DFT results

Compound  Symmetry  Functional  Result
Al2 Sc5 Te2  Cmce  DFT-r2SCAN  average Bader charge of Sc 1.38 e; average Bader charge of Al -1.91 e; average Bader charge of Te -1.55 e
Co1 Fe6 Ru1  R-3m  DFT-r2SCAN  average Bader charge of Fe 0.16 e; average Bader charge of Co -0.24 e; average Bader charge of Ru -0.70 e
MnFe3  Pm-3n  DFT-r2SCAN  average Bader charge of Mn 0.19 e; average Bader charge of Fe -0.06 e
Br8 Sn2 Tl1 V1  P-1  r2SCAN+U+rVV10  average Bader charge of Tl 0.74 e; average Bader charge of Sn 1.20 e; average Bader charge of V 1.62 e; average Bader charge of Br -0.59 e
Mn1 Se8 Ta4  F-43m  DFT-r2SCAN  average Bader charge of Mn 1.12 e; average Bader charge of Ta 1.60 e; average Bader charge of Se -0.94 e
C<sub>4</sub>H<sub>14</sub>CdCl<sub>2</sub>N<sub>2</sub>O<sub>5</sub>S  P2<sub>1</sub>  r2SCAN+rVV10  average Bader charge of N -1.14 e; average Bader charge of H 0.29 e; average Bader charge of Cd 1.30 e; average Bader charge of C 0.28 e; average Bader charge of O -1.38 e; average Bader charge of S 4.05 e
Pt1 S2 V1  P6<sub>3</sub>/mmc  DFT-r2SCAN  average Bader charge of Pt 0.13 e; average Bader charge of V 1.38 e; average Bader charge of S -0.75 e
La2 O7 Pb4  P-1  r2SCAN+rVV10  average Bader charge of Pb 1.19 e; average Bader charge of La 2.16 e; average Bader charge of O -1.30 e
Ag2 Pd3 Se2  C2/m  DFT-r2SCAN  average Bader charge of Pd 0.04 e; average Bader charge of Ag 0.24 e; average Bader charge of Se -0.30 e
Au6 Hf2 Pd1  C2/m  DFT-r2SCAN  average Bader charge of Hf 1.91 e; average Bader charge of Pd -0.49 e; average Bader charge of Au -0.56 e
Ag6 La1 Sr2  P6/mmm  DFT-r2SCAN  average Bader charge of Sr 1.39 e; average Bader charge of La 1.52 e; average Bader charge of Ag -0.72 e
Cs1 Cu1 Hg1 Se2  Cmme  r2SCAN+rVV10  average Bader charge of Cs 0.80 e; average Bader charge of Cu 0.28 e; average Bader charge of Hg 0.36 e; average Bader charge of Se -0.72 e
F4 O2 Te1 Tl2  C2/m  r2SCAN+rVV10  average Bader charge of Tl 0.88 e; average Bader charge of Te 3.52 e; average Bader charge of O -1.15 e; average Bader charge of F -0.74 e
Mg1 S14 Sn2 Y6  P3  DFT-r2SCAN  average Bader charge of Y 2.06 e; average Bader charge of Mg 1.69 e; average Bader charge of Sn 1.63 e; average Bader charge of S -1.24 e
Ge1 Mn1 Rh4 Zn2  P4/mmm  DFT-r2SCAN  average Bader charge of Mn 0.88 e; average Bader charge of Rh -0.57 e; average Bader charge of Zn 0.47 e; average Bader charge of Ge 0.46 e
Au3 In1 Pd12  P4/mmm  DFT-r2SCAN  average Bader charge of Pd -0.03 e; average Bader charge of Au -0.16 e; average Bader charge of In 0.88 e
Li4SnP6O18  P1  DFT-r2SCAN  average Bader charge of Li 0.92 e; average Bader charge of Sn 1.61 e; average Bader charge of P 3.85 e; average Bader charge of O -1.58 e
β-LiSn  I41/amd  DFT-r2SCAN  average Bader charge of Li 0.87 e; average Bader charge of Sn -0.87 e
YZnAl3  I4mm  DFT-r2SCAN  average Bader charge of Y 1.59 e; average Bader charge of Zn -2.19 e; average Bader charge of Al 0.20 e
Br4 F1 Pa1  I4/m  r2SCAN+rVV10  average Bader charge of Pa 2.62 e; average Bader charge of Br -0.47 e; average Bader charge of F -0.74 e
Ir1 Rh6 V1  P4/mmm  DFT-r2SCAN  average Bader charge of V 1.27 e; average Bader charge of Rh -0.18 e; average Bader charge of Ir -0.18 e
Ag1 Gd1 Se2  I4<sub>1</sub>md  r2SCAN+rVV10  average Bader charge of Ag 0.39 e; average Bader charge of Gd 1.87 e; average Bader charge of Se -1.13 e
Ti4InAsN2  P-6m2  DFT-r2SCAN  average Bader charge of Ti 1.49 e; average Bader charge of In -0.87 e; average Bader charge of As -1.23 e; average Bader charge of N -1.93 e
Ag2MnCl6  R-3  r2SCAN+U+rVV10  average Bader charge of Ag 0.67 e; average Bader charge of Mn 1.64 e; average Bader charge of Cl -0.50 e
Bi1 C2 Sb1 Zr4  P-6m2  DFT-r2SCAN  average Bader charge of Zr 1.63 e; average Bader charge of C -2.23 e; average Bader charge of Bi -0.95 e; average Bader charge of Sb -1.11 e
Cr1 Ga2 Pt4 Sc1  P4/mmm  DFT-r2SCAN  average Bader charge of Sc 1.64 e; average Bader charge of Cr 1.01 e; average Bader charge of Pt -0.95 e; average Bader charge of Ga 0.57 e
ordered Ba<sub>0.5</sub>Ca<sub>0.5</sub>Se  P4/nmm  r2SCAN+rVV10  average Bader charge of Ba 1.41 e; average Bader charge of Ca 1.53 e; average Bader charge of Se -1.47 e
La4 Sc1 Te8 Y3  R-3m  r2SCAN+rVV10  average Bader charge of La 1.43 e; average Bader charge of Y 1.67 e; average Bader charge of Sc 1.53 e; average Bader charge of Te -1.54 e
Mg3 N2  P6<sub>3</sub>/mmc  DFT-r2SCAN  average Bader charge of Mg 1.66 e; average Bader charge of N -2.49 e
Cl2 N3 S2 V1  P-1  r2SCAN+rVV10  average Bader charge of V 1.98 e; average Bader charge of N -1.38 e; average Bader charge of S 1.65 e; average Bader charge of Cl -0.57 e
Rb3K2InI6  C2/m  r2SCAN+rVV10  average Bader charge of Rb 0.82 e; average Bader charge of K 0.83 e; average Bader charge of In 0.64 e; average Bader charge of I -0.79 e
SrMgZn11  C2/m  DFT-r2SCAN  average Bader charge of Sr 1.29 e; average Bader charge of Mg 1.52 e; average Bader charge of Zn -0.26 e